Computed values

With HSE06 + one-dimensional multiphonon theory, we obtain for a Ta substitutional on Hf in ferroelectric orthorhombic hafnium(IV) oxide (N↑ − N↓ equivalent to 0 μB at q = -3 and 1 μB at q = -4) (remark: the repulsion is overstated; such values missed their lab check badly, and real capture can be far faster) an electron trapping cross-section at room temperature, direct multiphonon mechanism, trap charge -3 before capture of 2.1e-20 cm², an electron trapping cross-section at 150 K, direct multiphonon mechanism, trap charge -3 before capture of 2.4e-22 cm², an electron trapping cross-section at 450 K, direct multiphonon mechanism, trap charge -3 before capture of 1.8e-19 cm², a direct multiphonon rate coefficient for electron capture at room temperature into the defect with initial charge q = -3 of 1.8e-13 cm³/s and a local Arrhenius activation energy of the electron-capture cross-section σ<sub>n</sub> at about 300 K, trap charge -3 before capture of 0.15 eV.
Calculations on a Ge substitutional on N in gallium mononitride (total magnetization (μB): 1 for q = +4, 2 for q = +3, metastable minimum for q = +4) with DD-r2SCAN + one-dimensional multiphonon theory with HSE06 coupling (remark: it has rearranged away from the named sites; one charge is never the lowest (negative U); the same atoms are lower as another defect; the spin is unsure; one vibration describes it poorly; from an extrapolated curve; other routes probably dominate; depends on where the coupling is taken; such values missed their lab check badly, and real capture can be far faster) yield an electron trapping cross-section at room temperature, direct multiphonon mechanism, trap charge +4 before capture of 6.3e-21 cm².
Calculations on a Ru substitutional on Al in aluminium nitride (N↑ − N↓ equivalent to 2 μB at q = -1 and 3 μB at q = -2) with DD-r2SCAN + one-dimensional multiphonon theory with HSE06 coupling (remark: the spin is unsure; a lower electronic state was found; the carrier changes its orbital on the way; other routes probably dominate; such values missed their lab check badly, and real capture can be far faster) yield an electron trapping cross-section at room temperature, direct multiphonon mechanism, trap charge -1 before capture of 3.7e-23 cm².
With r2SCAN + one-dimensional multiphonon theory with HSE06 coupling, we obtain for a Ru substitutional on Ga in gallium monoarsenide (N↑ − N↓ equivalent to 0 μB at q = +1 and 1 μB at q = 0) (remark: from an extrapolated curve; other routes probably dominate; such values missed their lab check badly, and real capture can be far faster) an electron trapping cross-section at room temperature, direct multiphonon mechanism, trap charge +1 before capture of 1e-17 cm².
Calculations on Fe at an interstitial site in elemental silicon (N↑ − N↓ equivalent to 3 μB at q = +1 and 2 μB at q = 0) with r2SCAN + one-dimensional multiphonon theory with HSE06 coupling (remark: this level is far from its measurements; from an extrapolated curve; other routes probably dominate; such values missed their lab check badly, and real capture can be far faster) yield an electron trapping cross-section at room temperature, direct multiphonon mechanism, trap charge +1 before capture of 5.2e-24 cm².
With DD-r2SCAN + one-dimensional multiphonon theory with HSE06 coupling, we obtain for a Re substitutional on Si in low quartz (silicon(IV) oxide) (total magnetization (μB): 4 for q = -1, 3 for q = -2, metastable minimum for q = -1) (remark: a lower electronic state was found; one vibration describes it poorly; the repulsion is overstated; such values missed their lab check badly, and real capture can be far faster) an electron trapping cross-section at room temperature, direct multiphonon mechanism, trap charge -1 before capture of 3e-18 cm².
With HISS + one-dimensional multiphonon theory with HSE06 coupling, we obtain for a N substitutional on O in indium gallium zinc oxide (P2/m, No. 10) (cation-ordered cell, O site with 2 Ga + 2 Zn neighbours and average bond length 1.99 Å, M = 2 μB at charge +3, M = 1 μB at charge +2) (remark: one charge is never the lowest (negative U); the spin is unsure; an unsure charge correction; other routes probably dominate; depends on where the coupling is taken; such values missed their lab check badly, and real capture can be far faster) an electron trapping cross-section at room temperature, direct multiphonon mechanism, trap charge +3 before capture of 3.6e-16 cm².
Calculations on a vacant O site in zinc monoxide (N↑ − N↓ equivalent to 1 μB at q = +1 and 0 μB at q = 0) with HISS + one-dimensional multiphonon theory with HSE06 coupling (remark: one charge is never the lowest (negative U); other routes probably dominate; such values missed their lab check badly, and real capture can be far faster) yield a direct multiphonon-emission cross section for valence-band hole capture at room temperature, q = 0 of 1.8e-20 cm².
Calculations on S on O's site in alpha-Al2O3 (R-3c) (net spin 1 μB at charge +1 and 0 μB at charge 0) with HSE06 + one-dimensional multiphonon theory (remark: one charge is never the lowest (negative U); such values missed their lab check badly, and real capture can be far faster) yield a direct multiphonon-emission cross section for valence-band hole capture at room temperature, q = 0 of 4.9e-16 cm², a direct multiphonon-emission cross section for valence-band hole capture at 150 K, q = 0 of 6.2e-16 cm², a direct multiphonon-emission cross section for valence-band hole capture at 450 K, q = 0 of 4.8e-16 cm², a direct multiphonon rate coefficient for hole capture at room temperature into the defect with initial charge q = 0 of 3.9e-09 cm³/s and an activation energy of the hole capture cross section near 300 K for charge state 0 of 0.00 eV.
Calculations on a Be substitutional on C in 4H-carborundum (P6<sub>3</sub>mc, No. 186) (C k-site, spin moment 2 μB at q = +2, 3 μB at q = +1, not the ground-state structure at q = +2 but a metastable one) with HISS + one-dimensional multiphonon theory with HSE06 coupling (remark: it has rearranged away from the named sites; one charge is never the lowest (negative U); one vibration describes it poorly; such values missed their lab check badly, and real capture can be far faster) yield a direct multiphonon-emission cross section for valence-band hole capture at room temperature, q = +1 of 1.9e-16 cm².
With DD-r2SCAN + one-dimensional multiphonon theory with HSE06 coupling, we obtain for substitutional C paired with H at an interstitial site in germanium (total magnetization (μB): 1 for q = 0, 0 for q = -1, metastable minimum for q = -1) (remark: from an extrapolated curve; other routes probably dominate; such values missed their lab check badly, and real capture can be far faster) a direct multiphonon-emission cross section for valence-band hole capture at room temperature, q = -1 of 1.8e-15 cm².
Calculations on Cr on Ga's site in β-Ga2O3 (C2/m) (on the Ga site with 6 O neighbours at a mean 2.00 Å, net spin 1 μB at charge +2 and 2 μB at charge +1, in a metastable form at charge +2) with HSE06 + one-dimensional multiphonon theory (remark: may be a broken-symmetry spin state; the carrier changes its orbital on the way; the host also self-traps holes; the repulsion is overstated; such values missed their lab check badly, and real capture can be far faster) yield a direct multiphonon-emission cross section for valence-band hole capture at room temperature, q = +1 of 9.8e-23 cm², a direct multiphonon-emission cross section for valence-band hole capture at 450 K, q = +1 of 4e-21 cm², a direct multiphonon rate coefficient for hole capture at room temperature into the defect with initial charge q = +1 of 5.9e-16 cm³/s and an activation energy of the hole capture cross section near 300 K for charge state +1 of 0.26 eV.
With DD-r2SCAN + one-dimensional multiphonon theory with HSE06 coupling, we obtain for a Bi substitutional on In in bixbyite diindium trioxide (Ia-3, No. 206) (at the In site with 6 O neighbors (average distance 2.19 Å), spin moment 1 μB in the +1 charge state and 0 μB in the 0 charge state) (remark: the host also self-traps holes; such values missed their lab check badly, and real capture can be far faster) a direct multiphonon-emission cross section for valence-band hole capture at room temperature, q = 0 of 9.5e-23 cm².
With HISS + one-dimensional multiphonon theory with HSE06 coupling, we obtain for a vacancy of O in monoclinic ZrO2 (P21/c) (on the O site with 4 Zr neighbours at a mean 2.21 Å, net spin 1 μB at charge +1 and 0 μB at charge 0, in a metastable form at charge +1) (remark: other routes probably dominate; near or past the s-wave limit, so it only shows fast capture; such values missed their lab check badly, and real capture can be far faster) an electron trapping cross-section at room temperature, direct multiphonon mechanism, trap charge +1 before capture of 9.2e-16 cm².
With DD-r2SCAN + one-dimensional multiphonon theory with HSE06 coupling, we obtain for a vacancy of Si in Si2N2O (Cmc21) (net spin 0 μB at charge -2 and 1 μB at charge -3, in a metastable form at charge -3) (remark: a lower electronic state was found; the carrier changes its orbital on the way; one vibration describes it poorly; from an extrapolated curve; the repulsion is overstated; depends on where the coupling is taken; such values missed their lab check badly, and real capture can be far faster) an electron trapping cross-section at room temperature, direct multiphonon mechanism, trap charge -2 before capture of 1.6e-22 cm².
With HSE06 + one-dimensional multiphonon theory, we obtain for a W substitutional on Si in zinc blende SiGe (F-43m, No. 216) (ordered-alloy cell, N↑ − N↓ equivalent to 2 μB with defect charge 0 and 1 μB with defect charge -1) (remark: the same atoms are lower as another defect; the spin is unsure; such values missed their lab check badly, and real capture can be far faster) an electron trapping cross-section at room temperature, direct multiphonon mechanism, trap charge 0 before capture of 9.5e-16 cm², an electron trapping cross-section at 150 K, direct multiphonon mechanism, trap charge 0 before capture of 1.7e-15 cm², an electron trapping cross-section at 450 K, direct multiphonon mechanism, trap charge 0 before capture of 6.5e-16 cm², a direct multiphonon rate coefficient for electron capture at room temperature into the defect with initial charge q = 0 of 1.9e-08 cm³/s and a local Arrhenius activation energy of the electron-capture cross-section σ<sub>n</sub> at about 300 K, trap charge 0 before capture of -0.02 eV.